First-principles data

r²SCAN run on amorphous oxide with a metal composition of In:Ga:Zn = 5:1:6, O atom (bonded to 2 In and 1 Zn; 2.03 Å from the defect) at interstitial H (charge -1; as a hydroxyl; nearest metals Zn at 2.4 Å, Ga at 2.5 Å, Zn at 2.6 Å, In at 2.8 Å and In at 3.0 Å) (remark: such values missed their lab check; a learned potential made the glass; it may ionize in a larger cell; metals trap two of the electrons, and in HSE06 such forms are almost never as stable as charge +1) finished: ¹⁷O quadrupole coupling constant (C_Q) = 4.02 MHz, quadrupolar asymmetry parameter η_Q = 0.48
r²SCAN run on AlN (space group P6₃mc), ordered alloy with Ca substituting for 1 of 8 Al atoms, wurtzite structure, neutral Al7CaN8 cell of symmetry Cm, in tension along [0001], other stresses relaxed (remark: the cell distorts with no load, and only one orientation of that was followed) finished: strain perpendicular to both the pulling direction and [1̄21̄0] at 1% axial extension = -0.2 %, strain perpendicular to both the pulling direction and [1̄21̄0] at 2.5% axial extension = -0.5 %, strain perpendicular to both the pulling direction and [1̄21̄0] at 5% axial extension = -0.9 %, strain perpendicular to both the pulling direction and [1̄21̄0] at 7.5% axial extension = -1.3 %, strain perpendicular to both the pulling direction and [1̄21̄0] at 10% axial extension = -1.6 %, strain perpendicular to both the pulling direction and [1̄21̄0] at 11.7% axial extension = -1.8 %
binary-encounter-Bethe (BEB) theory on Hartree-Fock orbitals with an ωB97M-V threshold run on gaseous SiOCl(OH), name: chloro(hydroxo)oxosilicon (remark: not checked against measurements) finished: 12 eV total electron ionisation (EI) cross-section = 0.134 Å², 15 eV total electron ionisation (EI) cross-section = 0.720 Å², 20 eV total electron ionisation (EI) cross-section = 2.43 Å², 30 eV total electron ionisation (EI) cross-section = 5.17 Å², 50 eV total electron ionisation (EI) cross-section = 7.68 Å², 70 eV total electron ionisation (EI) cross-section = 8.42 Å²
GGA-PBEsol run on Hf₀.₅Zr₀.₅O₂ in space group Pca2₁ (No. 29), (111) film, -1% biaxial strain, Hf₁₆Zr₁₆O₆₄ SQS cell, homogeneous polarization switching via the tetragonal phase (remark: not checked against measurements) finished: energy barrier for polarization reversal = 59.0 meV per formula unit, half of the polarisation reversal 2P_s along the c-axis = 56.6 μC cm⁻²
r2SCAN+rVV10//rev-vdW-DF2 run on CH₂C(C)CH₂* → CH₂C(C)CH* + H* on Ru(0001) (remark: not checked against measurements) finished: energy change of the surface reaction, each species adsorbed on its own = 0.06 eV
ωB97M-V/SMD//B3LYP-D4 run on intermediate in the aqueous cleavage of the Si-O bond of Si(OH)3-OAl(OH)2(H2O) (a cluster model of a silicate of Al) by OH⁻, 3 further explicit waters, etchant at 1 mol/L, associative path; at this point: adduct finished: Wiberg bond index (WBI) for the Si-O bond to the departing group = 0.38, q_IAO(central Si) = 1.88 e, IAO-derived partial atomic charge on the O being displaced = -0.88 e
transition-state theory with Eckart tunneling on r2SCAN-D4//ωB97X-D3(BJ) run on gas-phase protolysis WH2Cp2 + HCOOH → WH2(HCOO)Cp + CpH (remark: the same calculation in ωB97M-V missed its lab check on rates) finished: base-10 logarithm of the limiting high-pressure rate constant k_∞ in cm³ molecule⁻¹ s⁻¹ at 100 °C = -31.1, base-10 logarithm of the limiting high-pressure rate constant k_∞ in cm³ molecule⁻¹ s⁻¹ at 200 °C = -27.6, base-10 logarithm of the limiting high-pressure rate constant k_∞ in cm³ molecule⁻¹ s⁻¹ at 300 °C = -25.3, base-10 logarithm of the limiting high-pressure rate constant k_∞ in cm³ molecule⁻¹ s⁻¹ at 400 °C = -23.6
RPBE//PBE0-D3(BJ) run on gas-phase reaction Al(N(CH3)2)Cl2 → AlHCl2 + CH3NCH2 (remark: the same calculation in ωB97M-V missed its lab check on main-group barriers) finished: single-step activation enthalpy at 298 K = 145.2 kJ/mol
HSE06 (partly with r2SCAN force constants) + T-matrix and Boltzmann transport run on C (space group Fd-3m), interstitial N, charge +1, no free-carrier scattering, 1e20 defects/cm³ (remark: the same calculation in r2SCAN missed its lab check on dopants that give free carriers; from a small supercell, whose images affect the defect strongly) finished: κ_lat(200 K) = 1000 W/m·K, κ_lat(400 K) = 497 W/m·K, κ_lat(600 K) = 432 W/m·K
B3LYP-D4/C-PCM run on second intermediate in the aqueous cleavage of the Si-N bond of Si(OSiH3)2(NH2)-NHSiH3 (a cluster model of silicon oxynitride) by acid hydrolysis with H3O⁺, 3 further explicit waters, etchant at 1 mol/L, associative path; at this point: adduct finished: length of the Si–N bond to the leaving group = 1.724 angstrom
RPBE on rescaled rev-vdW-DF2 geometries run on Ge in place of one Al atom 2.8 Å below the Al-terminated RuAl(100) surface (remark: the same calculation in rev-vdW-DF2 missed its lab check on pure metals) finished: substitution energy of Ge for Al relative to bulk Ge and bulk Al = 0.72 eV, segregation energy E_seg with respect to the same type of site at a depth of 5.8 Å (negative if this site is favoured) = 0.16 eV
harmonic transition-state theory on RPBE//rev-vdW-DF2 run on the reaction SiCl3I* → SiCl3* + I* on Si-terminated tetragonal WSi2(112) (remark: the reactant is unbound in this method, so this means little) finished: log₁₀ of the forward rate constant k_f (s⁻¹) at 200 °C = 6.6, log₁₀ of the forward rate constant k_f (s⁻¹) at 300 °C = 7.7, log₁₀ of the forward rate constant k_f (s⁻¹) at 400 °C = 8.4
r²SCAN run on amorphous In-Ga-Zn oxide (In:Ga:Zn = 1:1:2), Zn atom (with a share of the trapped electrons; neighbours O at 1.93, 2.05 and 2.25 Å; nearest metal Ga at 2.41 Å; 4.02 Å from the defect) at interstitial H (charge -1; as a hydroxyl; nearest metals Zn at 2.3 Å, Zn at 2.3 Å, Ga at 2.5 Å, Ga at 2.8 Å and In at 3.0 Å) (remark: a learned potential made the glass; metals trap two of the electrons, and in HSE06 such forms are almost never as stable as charge +1) finished: n_s(defect) − n_s(no defect) within the same atom's sphere = 0.11
transition-state theory on PBE0-D3(BJ) run on gas-phase reaction BH3 + NH3 → BH2(NH2) + H2 (remark: not checked against measurements; the barrier from the reactants' complex may be much higher) finished: log10 of the pseudo-first-order rate constant in s⁻¹ at 100 Pa of co-reactant and 200 °C = 2.2, log10 of the pseudo-first-order rate constant in s⁻¹ at 100 Pa of co-reactant and 300 °C = 2.4, log10 of the pseudo-first-order rate constant in s⁻¹ at 100 Pa of co-reactant and 400 °C = 2.5
rev-vdW-DF2//r2SCAN+rVV10 run on amorphous TiO₂ surface with an OH density of 4.1 nm⁻², reaction [C5H5N]H* + HfCl4 → [C5H5N]HfCl3* + HCl at a full inhibitor layer of pyridine (bound by pyridine + H* → C5H6N*; 1.4 per nm²), 1.46 nm² supercell (remark: not checked against measurements; a lower path may exist; an unconfirmed saddle; one patch of a glass that a learned potential made; the reference layer relaxed to a lower form) finished: saddle-point energy relative to the isolated reactants = 0.18 eV, activation barrier from the adsorbed state = 1.50 eV
r2SCAN on r2SCAN+rVV10 geometries run on bare NiAl(110), intact adsorbed PH3, coverage 1.08 per nm² finished: work function with the adsorbate present = 4.14 eV
r²SCAN run on (213̄0)-plane 180° domain wall of wz-MgSe, IDB* wall with one kink per 2.5 unit cells, moving by kink propagation, +3% biaxial strain in the basal plane (remark: not checked against measurements) finished: domain wall formation energy (DWE) = 63.6 mJ/m², Peierls barrier of the domain wall per unit area = 45.0 mJ/m², polarization change across the domain wall = 89.7 μC cm⁻²
r²SCAN run on amorphous oxide with a metal composition of In:Ga:Zn = 1:2:1, Ga atom (with a share of the trapped electrons; neighbours O at 1.83, 1.89 and 1.91 Å; nearest metal In at 2.92 Å; 1.68 Å from the defect) at an O vacancy (charge 0; the missing O was bonded to 1 In and 2 Ga; nearest metals In at 1.6 Å, Ga at 1.7 Å, Ga at 2.9 Å, In at 3.1 Å and Zn at 3.4 Å) (remark: a learned potential made the glass; includes a lasting rearrangement of the glass) finished: n_s(defect) − n_s(no defect) within the same atom's sphere = 0.05
HSE run on Pca2₁ Hf₀.₅Zr₀.₅O₂ with 3.12% Zn on cation sites, compensated by vacancies on 1.56% of O sites, cell and ions relaxed to zero stress, single Zr₁₆Hf₁₅ZnO₆₃ SQS cell (remark: not checked against measurements) finished: mean optical dielectric constant = 4.51
PBEsol on r2SCAN+rVV10 geometries run on (Al + F)-doped rutile TiO₂ (8-f.u. cell, 1 Ti replaced with Al, 1 O replaced with F), (110) layer lattice-matched by strain to IrO₂, lowest in energy of the arrangements tried, Cm space group, parent rutile cell axes with a ≤ b (remark: this method missed its lab check) finished: optical relative permittivity parallel to a = 6.51, high-frequency relative permittivity ε_∞ in the b direction = 6.51, optical-frequency dielectric constant for E ∥ c = 6.76
LAK on r2SCAN geometries run on a-InGaZnO₄ (cooling rate 270 K/ps), O atom (bonded to 1 In and 2 Ga; 3.25 Å from the defect) at an O vacancy (charge +2; the missing O was bonded to 1 Ga and 2 Zn; nearest metals Zn at 2.2 Å, Zn at 2.4 Å, Ga at 2.5 Å, Ga at 2.7 Å and Ga at 2.7 Å) (remark: such values missed their lab check; a learned potential made the glass; includes a lasting rearrangement of the glass) finished: ¹⁷O quadrupole coupling constant (C_Q) = 3.66 MHz
r2SCAN+rVV10 run on bare C54-TiSi2(001), F atom (bonded to C; one of 3 alike) of intact adsorbed CF3COOH, coverage 0.64 per nm² (remark: the thin slab distorts; the surface is metastable, as it has a lower form) finished: bond length d(F-C) = 1.34 angstrom, height above the topmost non-hydrogen atom of the adsorbate-free surface = 3.2 angstrom
r2SCAN+rVV10 run on low-cristobalite SiO₂(101) (single-silanol coverage: 4.9 nm⁻²), band of the bend of OH bonded to Hf and Si (one mode per cell) at the reacting site before the step O-HfCl3* + H2S → O-HfCl2(SH)* + HCl (earlier: HfCl4 binds at O-H and loses Cl as HCl), cell area 1.6 nm² (remark: not checked against measurements) finished: IR intensity per cell with the field normal to the surface = 110 km/mol
TASK on r2SCAN+rVV10 geometries run on shorted FeCAP made of (001)-oriented Pca21 Hf₀.₅Zr₀.₅O₂ and W(110) electrodes, 8 cation planes thick, ordered alloy, bcc W strained to fit the film, single domain, polarization counted from cubic fluorite, with Si in place of all the outermost cations at its top interface, polarized toward the top interface (remark: not checked against measurements) finished: electric field across the film thickness (negative when opposing the polarisation) = -1.9 MV/cm